Simulation summary

According to PBE0-D3(BJ)//ωB97X-D3(BJ), the gas-phase ion-pair formation e⁻ + TaCl4(OAc) → TaCl4⁺ + OAc⁻ + e⁻ (remark: not checked against measurements) has a thermodynamic energy threshold E_thr at 0 K of 8.24 eV.
At the r2SCAN+rVV10 on rescaled rev-vdW-DF2 geometries level, In in place of one Nb atom 3.3 Å below the Si-terminated NbSi2(10-12) surface (remark: the same calculation in rev-vdW-DF2 missed its lab check on pure metals) shows a formation energy of substitutional In at the Nb site relative to InH3(g) − 3/2 H2(g) and Nb(s) of 1.98 eV and an E_seg (vs. equivalent site 4.1 Å deep, negative when this site is preferred) of -0.39 eV.
At the r2SCAN-D4//PBE0-D3(BJ) level, the gas-phase reaction Rh(CH2CHCH2)3 → Rh(CH2CHCH2) + CH2CHCH2CH2CHCH2 (remark: the same calculation in ωB97M-V missed its lab check on main-group barriers; the saddle lies below the separated products) shows an activation enthalpy at 298 K (one step) of 117.2 kJ/mol.
At the LDA level, oxygen-deficient Al-doped rutile TiO2 (2 Ti-site Al and 1 O vacancy in 8 f.u.) (lowest arrangement found, (110) film clamped to the lattice of SnO2, space group P1, the ideal rutile cell's axes a ≤ b) (remark: not checked against measurements) shows a lattice parameter a of 4.444 angstrom, a cell parameter along the b axis of 4.552 angstrom, a length of lattice vector c of 3.192 angstrom, a volume per f.u. of 32.20 Å³ and a maximum angular distortion of the unit cell from 90° of 4.1 degrees.
According to LAK on r2SCAN geometries, an O atom (bonded to 2 Ga and 1 Zn; 3.11 Å from the defect) at interstitial H (charge -1; as H on metal; nearest metals In at 1.8 Å, Zn at 2.0 Å, In at 2.8 Å, Ga at 2.9 Å and Zn at 3.2 Å) in a-In–Ga–Zn–O with cation ratio In:Ga:Zn = 1:3:2 (remark: such values missed their lab check; a learned potential made the glass; usually not the lowest form at this charge) has a ¹⁷O quadrupole coupling C_Q (eQV_zz/h) of 4.02 MHz.
At the r2SCAN + Boltzmann transport with a constant mean free path level, LaRh3Si2 in P6/mmm (r2SCAN structure) (remark: this method missed its lab check; the bands' parts of the mean Hall coefficient nearly cancel, so unequal scattering could change even its sign; so anisotropic that a polycrystal's value can lie far from the mean) shows an apparent carrier conc. n_Hall at 295 K (from magnitude of avg. R_H) of 4.47 ×10²² cm⁻³ and a Hall mobility at 295 K normalized to a 1 nm mean free path of 0.787 cm²/Vs.
At the B2GP-PLYP-D3(BJ)//ωB97X-D3(BJ) level, the gas-phase dissociative electron attachment e⁻ + Ru(allyl)I → RuI + allyl⁻ (remark: not checked against measurements) shows a thermodynamic energy threshold E_thr at 0 K of 2.81 eV.
At the r2SCAN+rVV10//rev-vdW-DF2 level, the elementary step CH3C* + * → CH2C* + H* on C54-TiSi2(111) with Si termination (remark: not checked against measurements) shows a reaction energy at infinite separation of the adsorbed species of 0.23 eV.
According to PBEsol ΔSCF on r2SCAN+rVV10 geometries, a C atom (bonded to 3 H and N; the lower in binding energy of 2 such) of gaseous N,N'-dimethylacetamidine (HMe-amd) (isolated molecule) has a binding energy E_b of the carbon 1s level with respect to the vacuum level on a scale anchored to one measured peak of 290.87 eV and a ΔE_B(C 1s) relative to C bound to 4 H in CH4(g) of 0.03 eV.
According to HSE06, the Sn-F pair (Sn(Hf)–F(O)) in monoclinic hafnium oxide (in its lowest form at each charge) (remark: not checked against measurements) has a relaxation volume in charge state +1 with the Fermi level at the valence band maximum of -0.1 Å³, an Ω_rel for q = +1 with E_F at the conduction-band minimum of 0.0 Å³, a linear strain dependence of the formation energy under in-plane biaxial tension on (001), defect charge +1, Fermi level pinned at the valence band edge of 48 meV/% and a strain coefficient of the formation energy for uniaxial stress along [100], tension positive, charge state q = +1, E_F = VBM of 38 meV/%.
At the HSE06-D3//r2SCAN+rVV10 level, NbCl5 adsorbed on Si(100)-(2×1), with one OH and one H on each dimer, and every OH on the same side of the row (coverage 0.85 per nm², intact) (remark: not checked against measurements) shows an adsorption energy, negative when adsorption is favourable of -1.49 eV.
According to TASK on r2SCAN+rVV10 geometries, 2H-WSe2 (space group P63/mmc) with P replacing 1.56% of the Se atoms (5.0×10²⁰ cm⁻³) (bulk layered crystal, periodic array of neutral dopants, at the undoped r2SCAN+rVV10 lattice, no spin-orbit coupling) (remark: the same calculation in HSE06 missed its lab check) has an optical m* (undoped host, RBA, same hole density p) of 0.836 m0 and a bare plasma frequency ω_p of the pristine host under rigid-band p-type doping to the same carrier density of 0.912 eV.
At the r²SCAN level, mode I cleavage on (01-12) in Be (beryllium) in P6_3/mmc (remark: this method missed its lab check; leaves out plastic flow and lattice trapping) shows a Griffith K_Ic for the least tough crack-front direction of 1.24 MPa m^0.5 and a maximum Griffith mode-I fracture toughness over crack-front directions of 1.26 MPa m^0.5.
According to RPBE//rev-vdW-DF2, the (110) surface of Rh2Si in Pnma (outer planes as cut: Si/Rh/Rh/Rh at depths of 0.0/0.2/0.6/0.8 Å, axes: 5.5 × 3.9 × 7.4 Å) (remark: not checked against measurements) has an E_surf of 1.79 J/m2.
According to r2SCAN-D4//ωB97X-D3(BJ), the gas-phase dissociation HNC → NH + C (parent molecule: hydrogen isocyanide) (remark: not checked against measurements) has an energy required to break the bond at T = 0 K of 8.84 eV.
According to ωB97M-V//r2SCAN+rVV10, the reaction SiH4(g) → SiH3* + H* (dissociative adsorption; SiH3 goes to the C atom and H to the Si atom) at an atom of a step's edge and a top atom bonded to it (bare Si and bare C) on H-covered 4H-SiC(000-1) with bilayer steps, apart from the reacting sites (2.62 nm² cell) (remark: not checked against measurements) has a ΔE_ads before reaction (negative if bound) of -0.40 eV and a reaction energy relative to the separated reactants of -3.26 eV.
At the r2SCAN+rVV10 level, a surface Mo atom (bonded to 10 Mo, and to O, Cl and Mo of the adsorbate; 0.2 Å above the adsorbate-free surface's top heavy atom) beside reacted MoO2Cl2 (split into ClMo (on Mo), 2 × O (on Mo) and Cl (on Mo)) on bare Mo(110) (coverage 0.89 per nm²) (remark: other products may be lower) shows a length of the shortest molybdenum–molybdenum bond of 2.67 angstrom, an upper end of the Mo–Mo bond-length range of 3.23 angstrom, a length of the Mo-O bond to the adsorbed species of 2.13 angstrom, a length of the Mo-Cl bond to the adsorbed species of 2.52 angstrom and a bond length from surface Mo to adsorbate Mo of 2.72 angstrom.
According to ωB97M-V//ωB97X-D3(BJ), the gas-phase dissociation C2H5Cl → CH2Cl + CH3 (parent molecule: chloroethane) (remark: not checked against measurements) has an energy required to break the bond at T = 0 K of 3.78 eV.
According to HSE06, a single Ta-for-W substitution in a freestanding 2H-WSe2 monolayer strained in plane to ε_xx = ε_yy = +2% (remark: the spin is unsure; such sites, shapes and spins missed their lab check) has a total magnetic moment (spin only) in charge state +1 of 2 μB.
According to optB88-vdW//r2SCAN+rVV10, dicarbonyl(cyclopentadienyl)(ethyl)ruthenium adsorbed on Cu2O(100) with 5.6 bridging OH/nm² (model of native copper oxide) (1.43 nm² cell) (remark: not checked against measurements) has an adsorption energy of the intact molecule, negative when bound of -0.86 eV.
According to HSE06, interstitial B in ferroelectric lithium niobate (with the pure elements as reservoirs) (remark: a lower state may be missing; not checked against measurements) has a defect formation energy at mid-gap of -3.58 eV, a ground-state defect charge for E_F − E_V = E_g/2 of 3 e, a formation energy (charge +3, Fermi level at VBM) of -11.42 eV and a formation energy (charge +2, Fermi level at VBM) of -7.19 eV.
At the r2SCAN + Boltzmann transport with a constant relaxation time level, C15 Al2Lu (r2SCAN structure) (remark: this method missed its lab check on Hall coefficients for a constant mean free path) shows a 295 K ordinary Hall coeff. (low field, − for electrons, + for holes) of 3.85 ×10⁻¹⁰ m³/C.
At the B3LYP-D4/C-PCM level, the aqueous cleavage of the Si-N bond of Si(OH)2-NH in the ring Si(OH)2NH(SiH2NH) (a cluster model of silicon nitride) by water (3 further explicit waters, in pure water, associative path) (remark: this method missed its lab check; ωB97M-V's Si-N barriers are far below those from measured etch rates) shows an increase in Gibbs energy at 25 °C across the pair of points setting the barrier in ωB97M-V of 38.6 kJ/mol.
At the r2SCAN with half a core hole level, an O atom (neighbours Zn at 1.93 Å (which has 4 O), In at 2.07 Å (5 O), In at 2.12 Å (5 O)) in a-In–Ga–Zn–O with cation ratio In:Ga:Zn = 5:1:6 (defect-free, quenched sample 4, 1 eV broadening, energy scale calibrated to ZnO's measured peak) (remark: not checked against measurements; a learned potential made the glass) shows an O K-edge absorption cross section at the 1st of 3 peaks of 0.88 Mb, an O K-edge XAS peak cross-section (peak 2 of 3) of 0.95 Mb and a photoabsorption cross-section σ at the 3rd of 3 O K-edge peaks of 0.51 Mb.
At the PBE0-D3(BJ) on r2SCAN+rVV10 geometries level, the reaction Si-C + NH3 → Si-NH2 + H-C of one molecule with one Si-C bond in amorphous silicon oxycarbide with 9% C and no H (modelled as Si42C10O64) (mean over 3 typical bonds) (remark: the same calculation in r2SCAN+rVV10 missed its lab check on reaction energies; the glass is a bond-switching model) shows a net reaction energy E_rxn (reference: molecule in vacuum and empty glass matrix, negative values favorable) of 0.93 eV.
According to one-shot HSE06 on r2SCAN+rVV10 orbitals and geometries, a substrate-free Hf0.5Zr0.5O2 film with a thickness of 8 cation layers, cut parallel to the (101) plane of the polar Pca21 crystal (polar axis c, Hf and Zr in alternate planes, with 1 × (O²⁻ added on the positive face and O²⁻ taken off on the negative face) per 37 Å² cell) (remark: not checked against measurements; includes the effect of the field from its faces' net charge; it may have no barrier to the lower form; only metastable) has a slab energy in excess of the bulk crystal divided by the total area of both surfaces of 1.990 J/m2, an energy measured from that of the bulk P21/c monoclinic structure of 637.6 meV per cation and a per-pair energy of adding charges to the surfaces of the bare film (negative means energetically favourable) of 0.860 eV.
At the a collision-limit estimate on PBE0-D3(BJ) level, the gas-phase reaction TiCp(OMe)3 → Ti(OMe)3 + Cp (remark: not checked against measurements) shows a maximum possible log10 k∞ at 200 °C, k∞ in s⁻¹ of -9.2, a maximum possible log10 k∞ at 300 °C, k∞ in s⁻¹ of -3.7 and a maximum possible log10 k∞ at 400 °C, k∞ in s⁻¹ of 0.1.
According to r2SCAN+rVV10, a MoS2 monolayer with an H adatom density of 8.6 nm⁻² (1.40 nm² cell) (remark: a rebuilt layer, which a real surface needn't reach; from a provisional projection) has a baseline mean ICOHP per surviving S–Mo back bond, prior to modification, surface S that goes on to bond 1 added H of -3.46 eV and an ICOHP_avg,after of retained S–Mo back bonds for surface S coordinated by 1 added H of -2.13 eV.
At the r2SCAN + Landauer transport level, the (11-20) twin boundary in WC-type WC (remark: this method missed its lab check on pure metals' clean boundaries) shows an areal resistance of 12.9 fΩ m², a mean reflection coefficient for electrons of 77.7 % and a ballistic Landauer conductance per unit area of 0.06015 ×10¹⁵ S/m².
According to ωB97X-D3(BJ), gaseous PtMe2(cod) (name: (1,5-cyclooctadiene)dimethylplatinum) has a zero-point vibrational energy (ZPVE) of 7.038 eV.
According to optB88-vdW//rev-vdW-DF2, MeCpH adsorbed on Sc/Si-terminated ScSi(010) (axes c < a < b) (MeCpH: 1-methylcyclopentadiene) (remark: the same calculation in rev-vdW-DF2 missed its lab check) has a surface binding energy of the adsorbate, E_b (negative if bound) of -1.56 eV and an E_f (vs. CH4(g), H2(g)) of 4.88 eV.
At the r2SCAN + spin-orbit coupling + Boltzmann transport with a constant mean free path level, WPt2 in Immm (r2SCAN structure, axes a < b < c) (remark: the same calculation in r2SCAN missed its lab check; so anisotropic that a polycrystal's value can lie far from the mean) shows an ordinary low-field Hall coefficient R_H for B ∥ a at 295 K (negative for electrons) of 2.68 ×10⁻¹⁰ m³/C, an ordinary Hall effect (OHE) coefficient in a weak b-axis magnetic field at 295 K (negative for electrons) of 0.248 ×10⁻¹⁰ m³/C, a low-field ordinary Hall coeff. (295 K, B ∥ c, n-type negative) of 1.70 ×10⁻¹⁰ m³/C and an orientation-averaged normal Hall coefficient at 295 K (low field, negative for n-type conduction) of 1.54 ×10⁻¹⁰ m³/C.